Calculated properties

AuAlS2 (space group P63/mmc) by r2SCAN -> computed band gap 1.97 eV
NiGa2GeO6 (space group C2/c) by HSE06 -> computed band gap 3.58 eV
La4TeS3 (space group P63/mmc) by r2SCAN+rVV10 -> computed band gap 0.00 eV
Ca5TaN5 (space group Pbcm) by HSE06 -> computed band gap 2.51 eV
Tl3TmBi2Se6 (space group C2/m) by r2SCAN+rVV10 (remark: 4f levels left out) -> computed band gap 0.95 eV
CdAl2I8 (space group C2/m) by HSE06 -> computed band gap 3.28 eV
Ba2Mg2SnSi (space group P4mm) by HSE06 -> computed band gap 0.00 eV
Rb2MnCl6 (space group Fm-3m) by r2SCAN+U+rVV10 -> computed band gap 1.11 eV
KAcSiS4 (space group P21/m) by HSE06 -> computed band gap 3.84 eV
Hg2TcF6 (space group P-1) by HSE06 -> computed band gap 2.90 eV
LiBa4U3O12 (space group Im-3m) by HSE06 -> computed band gap 3.81 eV
Cs2ScPaTe4 (space group P2/m) by HSE06 -> computed band gap 0.00 eV
CaPdTe (space group P-6m2) by HSE06 -> computed band gap 0.00 eV
GeAs2O4 (space group P21/c) by r2SCAN -> computed band gap 3.28 eV
KH2PO3S (space group Cm) by HSE06 -> computed band gap 6.00 eV
Cd3(BO3)2 (space group P-1) by HSE06 -> computed band gap 3.35 eV